First-principles data

compound  functional  remark  result
glassy (HfO$_{2}$)$_{0.6}$(ZrO$_{2}$)$_{0.4}$  r2SCAN+rVV10  a learned potential made the glass  Born effective charge averaged over Hf atoms 5.07 e; Born effective charge averaged over O atoms -2.55 e; Born effective charge averaged over Zr atoms 5.14 e
glassy (HfO$_{2}$)$_{0.69}$(SrO)$_{0.31}$  r2SCAN+rVV10  a learned potential made the glass  Born effective charge averaged over Hf atoms 4.67 e; Born effective charge averaged over O atoms -2.38 e; Born effective charge averaged over Sr atoms 2.57 e
glassy As$_{39}$Se$_{61}$  r2SCAN+rVV10  a learned potential made the glass  Born effective charge averaged over As atoms 1.70 e; Born effective charge averaged over Se atoms -1.10 e
amorphous Ge30Te43Se27  r2SCAN+rVV10  a learned potential made the glass  Born effective charge averaged over Ge atoms 2.25 e; Born effective charge averaged over Se atoms -1.57 e; Born effective charge averaged over Te atoms -0.59 e
amorphous Al39Si31Hf21Zr9 oxynitride with 50% N  r2SCAN+rVV10  a learned potential made the glass  Born effective charge averaged over Al atoms 2.81 e; Born effective charge averaged over Hf atoms 4.57 e; Born effective charge averaged over N atoms -2.62 e; Born effective charge averaged over O atoms -2.23 e; Born effective charge averaged over Si atoms 3.28 e; Born effective charge averaged over Zr atoms 4.67 e
glassy Ge$_{19}$As$_{49}$S$_{32}$  r2SCAN+rVV10  a learned potential made the glass  Born effective charge averaged over As atoms 0.22 e; Born effective charge averaged over Ge atoms 2.33 e; Born effective charge averaged over S atoms -1.69 e
glassy (HfO$_{2}$)$_{0.5}$(MgO)$_{0.28}$(ZrO$_{2}$)$_{0.22}$  r2SCAN+rVV10  a learned potential made the glass  Born effective charge averaged over Hf atoms 4.84 e; Born effective charge averaged over Mg atoms 2.16 e; Born effective charge averaged over O atoms -2.39 e; Born effective charge averaged over Zr atoms 4.91 e
glassy Si$_{0.35}$Ba$_{0.33}$Al$_{0.32}$O$_{1.025}$N$_{0.324}$  r2SCAN+rVV10  a learned potential made the glass  Born effective charge averaged over Al atoms 2.52 e; Born effective charge averaged over Ba atoms 2.65 e; Born effective charge averaged over N atoms -2.24 e; Born effective charge averaged over O atoms -1.95 e; Born effective charge averaged over Si atoms 2.97 e